When the fragmentation Ta(CH3O)4(NH2)(a) → Ta(CH3O)3(NH2)(a) + CH3O(a) on (10-11)-oriented ε-TaN with nitrogen termination is calculated with rev-vdW-DF2, the Ta-O bond length in the transition state (breaking bond) is 3.19 Å, the modulus of the imaginary harmonic frequency of the transition structure on a rigid slab is 82 cm^-1, the net adsorbate charge at the transition state from Bader analysis is -0.75 e and the zero-point energy contribution to the forward activation barrier is 0.00 eV.